{"compound": "MgH2F6", "space_group": "C2/c", "method": "r2SCAN meta-GGA", "mean Bader basin volume (Mg) [Å³]": 4.6, "mean Bader basin volume (H) [Å³]": 0.8, "mean Bader basin volume (F) [Å³]": 14.6}